Calculations on ScPuCl6 (space group #12) with HSE06 yield a theoretical direct band gap of 3.59 eV.
Calculations on Tb4PtGa12 (space group #229) with r²SCAN yield an imaginary part of the interband dielectric function at 0.5 eV of 116, an imaginary part of the interband dielectric function at 0.75 eV of 74, an imaginary part of the interband dielectric function at 1 eV of 46, an imaginary part of the interband dielectric function at 1.25 eV of 44, an imaginary part of the interband dielectric function at 1.5 eV of 38 and an imaginary part of the interband dielectric function at 2 eV of 26.
With r²SCAN shifted to the HSE06 gap, we obtain for YAg2InO4 (space group #164) a n(0) of 2.11, an ε∞ of 4.44, a real part of the complex refractive index at 589 nm of 2.18, a zero-frequency electronic birefringence Δn(0) of 0.078, a Δn at 589 nm of 0.101 and an E_onset (direct absorption, α = 1/μm) of 3.54 eV.
Calculations on CaHf7O15 (space group #1) with r²SCAN yield an energy separation between the two highest valence bands of 0.02 eV.
Calculations on LaPdAsO (space group #129) with r²SCAN yield an unscreened free-electron (Drude) plasma energy of 3.92 eV, a minimum unscreened plasma energy over polarizations of 0.42 eV, a lowest volume plasmon energy Ep of 1.68 eV, a width Δ(ħω) of the transparency band above the plasmon of 0.35 eV, a fraction of incident sunlight absorbed by an opaque specimen of 57 % and a T_vis of a 10 nm film of 56 %.
With r²SCAN+rVV10, we obtain for Pd3InSb8 (space group #148) an average atomic basin volume of palladium from Bader analysis of 19.9 Å³, an average atomic basin volume of indium from Bader analysis of 21.6 Å³ and an average atomic basin volume of antimony from Bader analysis of 26.4 Å³.
With r²SCAN, we obtain for ordered Ta0.6Nb0.4 (space group #139) (remark: metallic, and in good metals electrons carry most of the heat) an electronic thermal conductivity from the Wiedemann–Franz law at 300 K of 41 W/m·K, a B/G ratio of 3.68, a longitudinal sound velocity of 4.42 km s⁻¹, a S-wave velocity VS of 1.97 km s⁻¹, an average speed of sound of 2.23 km s⁻¹, a θD of 253 K and a minimum lattice thermal conductivity of 0.68 W/m·K.
With r²SCAN, we obtain for Cs2RbRhF6 (space group #225) a nearest-neighbour bond length d(Rh–F) of 1.99 Å, a nearest-neighbour bond length d(Rb–F) of 2.64 Å and a nearest-neighbour bond length d(Cs–F) of 3.29 Å.
Calculations on Y2(SeO4)3 (space group #167) with r²SCAN yield an in-plane (ab) electron effective mass of 0.71 mₑ and an electron effective mass along the c axis of 0.78 mₑ.
With r²SCAN, we obtain for Y2Sc3Ir2 (space group #12) an enthalpy of formation of -0.7 eV/atom.
Calculations on Ba3Zn4Ga2 (space group C2/m) with r²SCAN yield an unscreened free-electron (Drude) plasma energy of 3.11 eV, a minimum unscreened plasma energy over polarizations of 1.79 eV, a lowest volume plasmon energy Ep of 9.55 eV, a localised surface plasmon Q factor (−ε1/ε2) for 633 nm light of 0.91, a fraction of incident sunlight absorbed by an opaque specimen of 41 % and a T_vis of a 10 nm film of 53 %.
Calculations on MgNiCo3O8 (space group #166) with r²SCAN+U yield an in-plane (ab) electron effective mass of 4.3 mₑ.
With r²SCAN, we obtain for YMgIr (space group #62) a reflectance dip wavelength of 420 nm and a reflectance at the local minimum of the reflection spectrum of 52 %.
With r²SCAN, we obtain for YSc4Hf (space group #38) a magnetic moment of 0.3 μ_B/atom.
Calculations on Mg2Pd2Pt4P (space group #139) with r²SCAN yield a small-sphere absorption in water over the 400–700 nm range of 20 μm²/μm³ and a small-sphere absorption in water over the 700–1350 nm range of 4.6 μm²/μm³.
With r²SCAN+rVV10, we obtain for K2MgBr6 (space group #12) an enthalpy of formation of -1.4 eV/atom.